{"formula": "InGaZnO4 (amorphous)", "case": "Ga atom (bonded to 4 O and 1 H; to 4 O without the defect; 1.75 Å from the defect) at an O vacancy holding two H (charge 0; as two H on metals; the missing O was bonded to 2 Ga and 1 Zn; nearest metals Ga at 1.9 Å, Zn at 2.1 Å, Ga at 2.5 Å, Ga at 3.1 Å and Zn at 3.4 Å)", "xc": "HSE06 on r2SCAN geometries", "remark": "such values missed their lab check; a learned potential made the glass; the sign means little, as η is near 1", "quadrupole coupling C_Q of ⁷¹Ga [MHz]": 18.4}
{"formula": "amorphous In-Ga oxide (In:Ga = 1:2)", "case": "Ga atom (bonded to 6 O; 3.71 Å from the defect) at an O vacancy holding one H (charge -1; as H on metal; the missing O was bonded to 2 In and 1 Ga; nearest metals Ga at 1.5 Å, In at 2.0 Å, In at 2.4 Å, Ga at 3.0 Å and Ga at 3.4 Å)", "xc": "HSE06 on r2SCAN geometries", "remark": "such values missed their lab check; a learned potential made the glass; metals trap two of the electrons, and in HSE06 such forms are almost never as stable as charge +1", "quadrupole coupling C_Q of ⁷¹Ga [MHz]": -20.5}
{"formula": "amorphous Ga-Zn oxide (Ga:Zn = 1:1)", "case": "Ga atom (bonded to 4 O; 3.99 Å from the defect) at interstitial H (charge +1; as a hydroxyl; nearest metals Zn at 2.3 Å, Zn at 2.4 Å, Zn at 2.5 Å, Zn at 2.8 Å and Zn at 3.2 Å)", "xc": "r2SCAN meta-GGA", "remark": "such values missed their lab check; a learned potential made the glass", "quadrupole coupling C_Q of ⁷¹Ga [MHz]": -20.3, "field-gradient asymmetry η": 0.43}
{"formula": "amorphous In-Ga-Zn oxide (In:Ga:Zn = 1:3:2)", "case": "Ga atom (bonded to 4 O; 2.14 Å from the defect) at an O vacancy (charge 0; the missing O was bonded to 3 Ga; nearest metals Ga at 1.4 Å, Ga at 1.7 Å, Ga at 2.1 Å, Ga at 3.5 Å and Ga at 3.5 Å)", "xc": "LAK on r2SCAN geometries", "remark": "such values missed their lab check; a learned potential made the glass", "quadrupole coupling C_Q of ⁷¹Ga [MHz]": -20.3}
{"formula": "Ga2O3 (amorphous)", "case": "Ga atom (bonded to 4 O at 1.80 to 1.89 Å) (the higher in coupling of 2 such), melt-quench model no. 3, without defects", "xc": "LAK on r2SCAN geometries", "remark": "such values missed their lab check; a learned potential made the glass", "quadrupole coupling C_Q of ⁷¹Ga [MHz]": 23.8}
{"formula": "non-crystalline In–Ga–Zn oxide with [In]:[Ga]:[Zn] = 1:3:6", "case": "Ga atom (bonded to 4 O at 1.81 to 1.90 Å), melt-quench model no. 1, without defects", "xc": "r2SCAN meta-GGA", "remark": "such values missed their lab check; a learned potential made the glass", "quadrupole coupling C_Q of ⁷¹Ga [MHz]": -19.0, "field-gradient asymmetry η": 0.67}
{"formula": "non-crystalline In–Ga–Zn oxide with [In]:[Ga]:[Zn] = 2:1:1", "case": "Ga atom (bonded to 4 O; 2.73 Å from the defect) at interstitial H (charge +1; as a hydroxyl; nearest metals Ga at 2.3 Å, Zn at 2.5 Å, In at 2.7 Å, Ga at 2.7 Å and Zn at 2.8 Å)", "xc": "HSE06 on r2SCAN geometries", "remark": "such values missed their lab check; a learned potential made the glass", "quadrupole coupling C_Q of ⁷¹Ga [MHz]": 17.4}
{"formula": "amorphous In-Ga-Zn oxide (In:Ga:Zn = 2:2:1)", "case": "Ga atom (bonded to 4 O; 2.87 Å from the defect) at interstitial H (charge +1; as a hydroxyl; nearest metals Ga at 2.4 Å, In at 2.5 Å, Zn at 2.8 Å, Ga at 2.9 Å and In at 3.4 Å)", "xc": "HSE06 on r2SCAN geometries", "remark": "such values missed their lab check; a learned potential made the glass", "quadrupole coupling C_Q of ⁷¹Ga [MHz]": 22.4}
{"formula": "amorphous In-Ga-Zn oxide (In:Ga:Zn = 3:1:2)", "case": "Ga atom (bonded to 5 O; 2.38 Å from the defect) at an O vacancy (charge 0; the missing O was bonded to 2 In and 1 Ga; nearest metals In at 1.7 Å, In at 2.3 Å, Ga at 2.4 Å, Ga at 3.1 Å and Zn at 3.5 Å)", "xc": "LAK on r2SCAN geometries", "remark": "such values missed their lab check; a learned potential made the glass; it may ionize in a larger cell", "quadrupole coupling C_Q of ⁷¹Ga [MHz]": 20.5}
{"formula": "non-crystalline In–Ga–Zn oxide with [In]:[Ga]:[Zn] = 1:2:1", "case": "Ga atom (bonded to 4 O at 1.79 to 1.90 Å), melt-quench model no. 4, without defects", "xc": "r2SCAN meta-GGA", "remark": "such values missed their lab check; a learned potential made the glass", "quadrupole coupling C_Q of ⁷¹Ga [MHz]": -16.9, "field-gradient asymmetry η": 0.72}
{"formula": "a-GaZnO (Ga:Zn = 1:2)", "case": "Ga atom (bonded to 4 O; 3.85 Å from the defect) at an O vacancy (charge 0; the missing O was bonded to 1 Ga and 2 Zn; nearest metals Ga at 1.5 Å, Zn at 1.6 Å, Zn at 2.0 Å, Ga at 3.1 Å and Zn at 3.6 Å)", "xc": "LAK on r2SCAN geometries", "remark": "such values missed their lab check; a learned potential made the glass", "quadrupole coupling C_Q of ⁷¹Ga [MHz]": 9.6}
{"formula": "amorphous Ga-Zn oxide (Ga:Zn = 1:5)", "case": "Ga atom (bonded to 4 O at 1.83 to 1.93 Å), defect-free, quenched sample 1", "xc": "r2SCAN meta-GGA", "remark": "such values missed their lab check; a learned potential made the glass; the sign means little, as η is near 1", "quadrupole coupling C_Q of ⁷¹Ga [MHz]": 13.6, "field-gradient asymmetry η": 0.90}
{"formula": "non-crystalline In–Ga–Zn oxide with [In]:[Ga]:[Zn] = 2:1:2", "case": "Ga atom (bonded to 4 O at 1.79 to 1.88 Å), melt-quench model no. 3, without defects", "xc": "HSE06 on r2SCAN geometries", "remark": "such values missed their lab check; a learned potential made the glass", "quadrupole coupling C_Q of ⁷¹Ga [MHz]": -18.3}
{"formula": "a-InGaO (In:Ga = 3:1)", "case": "Ga atom (bonded to 4 O at 1.78 to 1.91 Å), melt-quench model no. 2, without defects", "xc": "LAK on r2SCAN geometries", "remark": "such values missed their lab check; a learned potential made the glass", "quadrupole coupling C_Q of ⁷¹Ga [MHz]": -18.9}
{"formula": "amorphous In-Ga-Zn oxide (In:Ga:Zn = 1:1:4)", "case": "Ga atom (bonded to 4 O; 3.81 Å from the defect) at interstitial H (charge +1; as a hydroxyl; nearest metals Zn at 2.3 Å, Zn at 2.4 Å, Zn at 2.4 Å, Zn at 2.6 Å and Zn at 2.7 Å)", "xc": "HSE06 on r2SCAN geometries", "remark": "such values missed their lab check; a learned potential made the glass; includes a lasting rearrangement of the glass", "quadrupole coupling C_Q of ⁷¹Ga [MHz]": -25.9}
{"formula": "a-GaZnO (Ga:Zn = 2:1)", "case": "Ga atom (bonded to 4 O; 3.16 Å from the defect) at an O vacancy holding two H (charge +2; as one H on metal and a hydroxyl; the missing O was bonded to 3 Ga; nearest metals Ga at 1.6 Å, Ga at 2.0 Å, Ga at 2.3 Å, Zn at 3.1 Å and Ga at 3.2 Å)", "xc": "HSE06 on r2SCAN geometries", "remark": "such values missed their lab check; a learned potential made the glass", "quadrupole coupling C_Q of ⁷¹Ga [MHz]": 19.0}
{"formula": "non-crystalline In–Ga–Zn oxide with [In]:[Ga]:[Zn] = 10:1:1", "case": "Ga atom (neighbours O at 1.80, 1.87 and 1.90 Å; H at 1.59 Å; nearest metal In at 3.03 Å; 1.59 Å from the defect) at an O vacancy holding one H (charge -1; as H on metal; the missing O was bonded to 2 In and 1 Ga; nearest metals Ga at 2.0 Å, In at 2.7 Å, In at 3.0 Å, In at 3.1 Å and In at 3.4 Å)", "xc": "r2SCAN meta-GGA", "remark": "such values missed their lab check; a learned potential made the glass; it may ionize in a larger cell; metals trap two of the electrons, and in HSE06 such forms are almost never as stable as charge +1; includes a lasting rearrangement of the glass", "quadrupole coupling C_Q of ⁷¹Ga [MHz]": -18.1, "field-gradient asymmetry η": 0.44}
{"formula": "amorphous In-Ga-Zn oxide (In:Ga:Zn = 1:1:2)", "case": "Ga atom (bonded to 4 O; 2.60 Å from the defect) at interstitial H (charge -1; as a hydroxyl; nearest metals Zn at 2.6 Å, Zn at 2.6 Å, Ga at 2.6 Å, Ga at 2.6 Å and In at 2.9 Å)", "xc": "LAK on r2SCAN geometries", "remark": "such values missed their lab check; a learned potential made the glass; metals trap two of the electrons, and in HSE06 such forms are almost never as stable as charge +1; includes a lasting rearrangement of the glass", "quadrupole coupling C_Q of ⁷¹Ga [MHz]": 19.6}
{"formula": "a-GaZnO (Ga:Zn = 5:1)", "case": "Ga atom (bonded to 4 O; 3.80 Å from the defect) at an O vacancy holding one H (charge -1; as H on metal; the missing O was bonded to 3 Ga; nearest metals Ga at 1.6 Å, Ga at 1.8 Å, Ga at 2.1 Å, Ga at 3.4 Å and Ga at 3.4 Å)", "xc": "HSE06 on r2SCAN geometries", "remark": "such values missed their lab check; a learned potential made the glass; metals trap two of the electrons, and in HSE06 such forms are almost never as stable as charge +1", "quadrupole coupling C_Q of ⁷¹Ga [MHz]": -20.4}
{"formula": "amorphous In-Ga-Zn oxide (In:Ga:Zn = 1:4:1)", "case": "Ga atom (bonded to 5 O; 3.04 Å from the defect) at an O vacancy holding two H (charge 0; as two H on metals; the missing O was bonded to 1 In and 2 Ga; nearest metals Ga at 2.1 Å, Ga at 2.4 Å, In at 2.5 Å, Ga at 2.9 Å and Ga at 3.3 Å)", "xc": "HSE06 on r2SCAN geometries", "remark": "such values missed their lab check; a learned potential made the glass", "quadrupole coupling C_Q of ⁷¹Ga [MHz]": -21.9}
{"formula": "non-crystalline In–Ga–Zn oxide with [In]:[Ga]:[Zn] = 4:2:3", "case": "Ga atom (bonded to 4 O; 3.25 Å from the defect) at an O vacancy (charge 0; the missing O was bonded to 1 In, 1 Ga and 2 Zn; nearest metals Ga at 1.7 Å, Zn at 1.9 Å, Zn at 2.0 Å, In at 2.9 Å and Ga at 3.2 Å)", "xc": "LAK on r2SCAN geometries", "remark": "such values missed their lab check; a learned potential made the glass", "quadrupole coupling C_Q of ⁷¹Ga [MHz]": 20.9}
{"formula": "a-InGaO (In:Ga = 1:5)", "case": "Ga atom (bonded to 5 O at 1.83 to 2.04 Å), melt-quench model no. 2, without defects", "xc": "HSE06 on r2SCAN geometries", "remark": "such values missed their lab check; a learned potential made the glass", "quadrupole coupling C_Q of ⁷¹Ga [MHz]": -18.3}